HSE06 predicts that AlVCl6 (R-3) has a formation energy of -1.5 eV per atom. WC gives LiLaS2 (P-3m1) a formation energy of -1.8 eV per atom. SCAN+rVV10 predicts that MgCuGa (I4mm) has a formation energy of -0.1 eV per atom. HSE06 predicts that InB3Sb4 (Cm) has a formation energy of 0.4 eV per atom.